Simulation summary

crystal; symmetry; functional; G-modulus [GPa]; Young's modulus [GPa]
triclinic BaIrO4; P-1, No. 2; r²SCAN; 23; 63
Ti2V4Mo3C9; P-6m2; r²SCAN; 226; 545
orthorhombic Y2CuFeO5; Pmn2_1, No. 31; r2SCAN+U; 44; 120
tetragonal Mg2SiSe4; I-4, No. 82; r2SCAN+rVV10; 19; 48
SbSeS5; P1; r2SCAN+rVV10; 5; 12
Fe2Pd3CuAl6; P-3m1; r²SCAN; 67; 174
rhombohedral ZnMoN2; R3m, No. 160; r²SCAN; 117; 304
Zn2Co3MoS8; P-43m; r²SCAN; 61; 156
trigonal Ti4NbAl; P3m1, No. 156; PBEsol; 66.3; 170
hexagonal Re3OsN; P-6m2, No. 187; r²SCAN; 229; 581
tetragonal NiPdCu2; P4/mmm, No. 123; PBEsol; 65; 176
monoclinic Bi3CuO6; P2/m, No. 10; r2SCAN+U+rVV10; 38; 102